Task: estimate the HSE06 result for Mg_In near the a-HfO2/a-In3GaZn2O8 interface (site in the amorphous In3GaZn2O8 film, 1.1 Å off interface 2, CN = 6 (O)) (remark: one site in one model).
Answer: total spin moment in charge state +1 0.00 μ_B, shortest interatomic distance from the Mg atom to a bonded neighbour, O, charge state +1 2.087 Å and q_IAO(Mg), charge state +1 1.66 e

Task: estimate the HSE06 result for a V_O–N complex near the a-Al2O3/β-Ga2O3(-201) interface (distance from interface 2 into the amorphous Al2O3: 0.7 Å) (remark: one site in one model).
Answer: total spin moment in charge state +1 0.00 μ_B, shortest interatomic distance from the N atom to a bonded neighbour, O, charge state +1 1.517 Å and q_IAO(N), charge state +1 -0.57 e

Task: estimate the HSE06 result for interstitial O near the HfO2/Si(001) interface (lower Si(001)/HfO2 interface 2, 0.6 Å into the Si, charge +2 bonded to 2 Si, charge 0 bonded to 2 Si) (remark: one site in one model).
Answer: total spin moment in charge state +2 0.00 μ_B, shortest interatomic distance from the O atom to a bonded neighbour, Si, charge state +2 1.581 Å and q_IAO(O), charge state +2 -0.90 e

Task: estimate the HSE06 result for substitutional carbon (C_O) with additional hydrogen near the a-Al2O3/a-In3GaZn2O8 heterointerface (distance from interface 1 into the amorphous Al2O3: 0.3 Å) (remark: one site in one model; the passivant doesn't stay bonded at the defect).
Answer: total spin moment in charge state +5 0.00 μ_B

Task: estimate the HSE06 result for vacant Ga site near the interface of pseudomorphic Al0.25Ga0.75N on GaN(0001) (1.0 Å into the GaN from interface 1 (Ga-face (0001) GaN against Al0.25Ga0.75N), site bonded to 4 N) (remark: one site in one model; the defect moves or rebonds away from this site).
Answer: total spin moment in charge state +2 1 μ_B, d_min(N–N) across the vacancy, q = +2 1.43 Å and largest Hirshfeld-projected spin on any one atom, an N atom, charge state +2 0.43 μ_B

Task: estimate the HSE06 result for near-interfacial V_O defect containing 2 added H atoms, a-Al2O3 on a-SiO2 (distance from interface 1 into the amorphous Al2O3: 2.6 Å) (remark: one site in one model; the passivant doesn't stay bonded at the defect).
Answer: total spin moment in charge state +4 0.00 μ_B

Q: What does HSE06 give for an O vacancy with added S near the interface of amorphous HfO2 on amorphous In2O3 (2.4 Å into the amorphous In2O3 from interface 1) (remark: one site in one model)?
A: The total spin moment in charge state +3 is 1 μ_B, the shortest interatomic distance from the S atom to a bonded neighbour, O, charge state +3 is 1.593 Å, the q_IAO(S), charge state +3 is 0.49 e and the largest Hirshfeld-projected spin on any one atom, an S atom, charge state +3 is 0.49 μ_B.

Task: estimate the HSE06 result for interstitial O near the interface of monoclinic HfO2(001) on amorphous SiO2 (5.1 Å into the monoclinic HfO2 from interface 2, bonded to 3 Hf + 1 O at charge +2, bonded to 3 Hf at charge -2) (remark: one site in one model; the defect moves or rebonds away from this site).
Answer: total spin moment in charge state -2 0.00 μ_B, shortest interatomic distance from the O atom to a bonded neighbour, Hf, charge state -2 2.035 Å and q_IAO(O), charge state -2 -0.74 e

Q: What does HSE06 give for the O interstitial near the SiO2/4H-SiC(1-100) interface (0.0 Å into the 4H-SiC from interface 2, bonded to 2 Si at charge +1, bonded to 2 Si at charge -2) (remark: one site in one model; the defect moves or rebonds away from this site)?
A: The total spin moment in charge state 0 is 0.00 μ_B, the shortest interatomic distance from the O atom to a bonded neighbour, Si, charge state 0 is 1.629 Å and the q_IAO(O), charge state 0 is -0.89 e.

Q: What does HSE06 give for N_O near the a-HfO2/a-InGaZn4O7 interface (mixed Ga/Zn coordination (1 Ga, 3 Zn), 2.9 Å inside a-InGaZn4O7 from interface 2) (remark: one site in one model)?
A: The total spin moment in charge state 0 is 1 μ_B, the shortest interatomic distance from the N atom to a bonded neighbour, Zn, charge state 0 is 1.918 Å, the q_IAO(N), charge state 0 is -1.11 e and the largest Hirshfeld-projected spin on any one atom, an N atom, charge state 0 is 0.71 μ_B.

Q: What does HSE06 give for O_i near the a-ZrO2/a-Al2O3 interface (0.2 Å into the amorphous Al2O3 layer from interface #2, charge-0 geometry bonded to 1 Al + 1 O + 2 Zr, charge--2 geometry bonded to 1 Al + 2 Zr) (remark: one site in one model)?
A: The total spin moment in charge state 0 is 0.00 μ_B, the minimum bond length at the O atom (O–O bond), charge state 0 is 1.443 Å and the q_IAO(O), charge state 0 is -0.42 e.

Q: What does HSE06 give for an As vacancy near the interface of HfO2 on Ga-terminated GaAs(001) (1.8 Å into the GaAs from interface 1, the upper cation-terminated (001) face of GaAs against HfO2, at a site bonded to 4 Ga) (remark: one site in one model; the defect moves or rebonds away from this site)?
A: The total spin moment in charge state -3 is 0.00 μ_B and the d_min(Ga–Ga) across the vacancy, q = -3 is 2.43 Å.

Q: What does HSE06 give for an O vacancy with added 2 H near the interface of SiO2 on Si(001) (model 3) (distance from interface 1 into the amorphous SiO2: 1.8 Å) (remark: one site in one model; its depth differs with its charge)?
A: The total spin moment in charge state 0 is 0.00 μ_B.

Task: estimate the HSE06+D3(BJ) result for O_S near the amorphous HfO2/MoS2 monolayer heterointerface (2.1 Å into the 2D MoS2 monolayer from interface 1, 3 Mo nearest neighbours) (remark: one site in one model).
Answer: total spin moment in charge state 0 0.00 μ_B, shortest interatomic distance from the O atom to a bonded neighbour, Mo, charge state 0 2.046 Å and q_IAO(O), charge state 0 -0.67 e

Q: What does HSE06 give for a V_O–H complex near the a-SiO2/β-Ga2O3(-201) interface (1.0 Å into β-Ga2O3 from interface 1) (remark: one site in one model; the passivant doesn't stay bonded at the defect; its depth differs with its charge)?
A: The total spin moment in charge state +3 is 0.00 μ_B, the shortest interatomic distance from the H atom to a bonded neighbour, O, charge state +3 is 0.983 Å and the q_IAO(H), charge state +3 is 0.37 e.

Task: estimate the HSE06+D3(BJ) result for an O vacancy near the interface of amorphous SiO2 on monolayer MoS2 (7.5 Å into the amorphous SiO2 from interface 1, at a site bonded to 2 Si) (remark: one site in one model).
Answer: total spin moment in charge state +2 0.00 μ_B and d_min(Si–Si) across the vacancy, q = +2 4.45 Å

Q: What does RPBE-D3(0) on r2SCAN+rVV10 geometries give for the system of one Ne atom and an unsupported graphene layer with one vacant C site (at the vdW adsorption minimum)?
A: The net spin moment is 1.96 μ_B.

Task: estimate the HSE06 result for interstitial Cl near the interface of HfO2/SiO2 on Si(001) (model 2) (1.7 Å into the amorphous SiO2 from interface 4, the lower (001) face of Si against SiO2, bonded to 1 Si at charge +1, bonded to 1 Hf + 1 Si at charge -1) (remark: one site in one model; its rebonding leaves an atom further out short of a bond).
Answer: total spin moment in charge state +1 0.00 μ_B, shortest interatomic distance from the Cl atom to a bonded neighbour, Si, charge state +1 2.038 Å and q_IAO(Cl), charge state +1 -0.26 e

Task: estimate the HSE06 result for interstitial O near the interface of amorphous Al2O3 on amorphous InGaZn4O7 (0.1 Å into the amorphous Al2O3 from interface 1, bonded to 2 O at charge +2, bonded to 2 Al + 3 Zn at charge -2) (remark: one site in one model).
Answer: total spin moment in charge state +2 0.00 μ_B, minimum bond length at the O atom (O–O bond), charge state +2 1.406 Å and q_IAO(O), charge state +2 -0.04 e

Q: What does HSE06 give for interstitial O near the interface of GeO2 on Ge(001) (1.2 Å into the Ge from interface 1, bonded to 2 Ge at charge 0, bonded to 2 Ge at charge -2) (remark: one site in one model)?
A: The total spin moment in charge state 0 is 0.00 μ_B, the shortest interatomic distance from the O atom to a bonded neighbour, Ge, charge state 0 is 1.742 Å and the q_IAO(O), charge state 0 is -0.82 e.

Task: estimate the rev-vdW-DF2 on r2SCAN+rVV10 geometries result for one Se atom on free-standing graphene with a single C vacancy whose 3 rim atoms are replaced by N (landing-site geometry).
Answer: net spin moment 1 μ_B

Q: What does HSE06 give for interstitial Ru inside the layer in free-standing monolayer 2H-WSe2 (remark: the same atoms are lower as another defect; such sites, shapes and spins missed their lab check)?
A: The net spin polarization N_↑ − N_↓ in the -1 charge state is 1 μ_B, the shortest Ru–W bond length, charge state -1 is 2.16 Å and the Bader partial charge on the Ru atom, cell charge -1 is -0.14 e.

Task: estimate the HSE06 result for an O-vacancy defect with NH added, near the a-La2O3/a-SiO2 heterointerface (distance from interface 1 into the amorphous La2O3: 0.5 Å) (remark: one site in one model; the passivant doesn't stay bonded at the defect; its depth differs with its charge).
Answer: total spin moment in charge state +5 1 μ_B and largest Hirshfeld-projected spin on any one atom, an N atom, charge state +5 0.53 μ_B

Q: What does HSE06 give for interstitial O near the interface of Al2O3 on cation-terminated In0.5Ga0.5As(001) (0.7 Å into the In0.5Ga0.5As from interface 2, the lower cation-terminated (001) face of In0.5Ga0.5As against Al2O3, bonded to 1 Al + 1 Ga + 1 In at charge 0, bonded to 1 Al + 1 Ga at charge -2) (remark: one site in one model; the defect moves or rebonds away from this site)?
A: The total spin moment in charge state -1 is 1 μ_B, the shortest interatomic distance from the O atom to a bonded neighbour, Al, charge state -1 is 1.762 Å, the q_IAO(O), charge state -1 is -0.84 e and the largest Hirshfeld-projected spin on any one atom, an In atom, charge state -1 is 0.32 μ_B.